Computed values

rev-vdW-DF2 predicts that BuOH adsorbed on bare Mo(110) (non-dissociative adsorption, θ = 0.89 nm⁻²) has a shortest O-Mo bond length between adsorbate and surface of 2.24 Å.